In experiments on ZrI3 (phase not stated), the formation enthalpy is -397.48 kJ/mol, or -1.0299 eV/atom (298 K). We ran HSE06+D3 on zirconium triiodide (ZrI$_3$) (space group Pmmn, orthorhombic) and found that its formation energy is -1.08 eV/atom.